DFT results

* Na2TeO4 (space group No. 60): r2SCAN+rVV10 net magnetic moment μ 0.00 μ_B/atom
* Pr3BiO6 (praseodymium bismuth oxide) (space group No. 148), (0001)-oriented surface: r²SCAN (remark: 4f levels left out) ionisation energy 3.89 eV
* Ga2Si2O7 (space group No. 15): r²SCAN theoretical density 4.21 g cm⁻³, energy above the convex hull of competing phases 27 meV/atom, atomization energy per atom 5.74 eV per atom
* orthorhombic Zr3N4, P in an interstitial position (P_i): r²SCAN V(host + one P atom) − V(host) 12.4 Å^3, change in total magnetic moment of the cell on adding one P atom 0.00 μ_B